DFT results

1. Au2CuSbS4 in I-42m: DFT (PBEsol) lowest q = 0 optical phonon frequency ν<sub>opt</sub> (minus sign if imaginary) 18.18 1/cm
2. tetragonal Ba<sub>2</sub>ZnCd in P4/mmm: HSE06 hybrid DFT lowest q = 0 optical phonon frequency ν<sub>opt</sub> (minus sign if imaginary) 33.42 1/cm
3. tetragonal MgHfZn in P4/nmm: r2SCAN meta-GGA lowest q = 0 optical phonon frequency ν<sub>opt</sub> (minus sign if imaginary) 95.44 1/cm
4. D019 Ti<sub>3</sub>Sn: DFT (PBEsol) lowest q = 0 optical phonon frequency ν<sub>opt</sub> (minus sign if imaginary) 79.63 1/cm
5. orthorhombic Ti<sub>2</sub>ZnGa<sub>5</sub> in Cmmm: DFT (PBEsol) lowest q = 0 optical phonon frequency ν<sub>opt</sub> (minus sign if imaginary) 72.29 1/cm
6. rhombohedral Sc<sub>2</sub>CF<sub>2</sub> in R-3m: HSE06+D3 lowest q = 0 optical phonon frequency ν<sub>opt</sub> (minus sign if imaginary) 177.0 1/cm
7. elpasolite K<sub>2</sub>NaCuF<sub>6</sub>: r2SCAN meta-GGA lowest q = 0 optical phonon frequency ν<sub>opt</sub> (minus sign if imaginary) 36.44 1/cm
8. hexagonal Mg<sub>3</sub>CuGa<sub>3</sub>Ge<sub>2</sub> in P-62m: DFT (PBEsol) lowest q = 0 optical phonon frequency ν<sub>opt</sub> (minus sign if imaginary) 75.34 1/cm, phonon-limited in-plane resistivity ρ<sub>ab</sub> at 300 K 18.11 μΩ cm, c-axis resistivity due to electron-phonon scattering at 300 K 13.84 μΩ cm, dimensionless electron–phonon coupling λ<sub>el</sub>-ph 0.462, electron MFP at 300 K 9.411 nm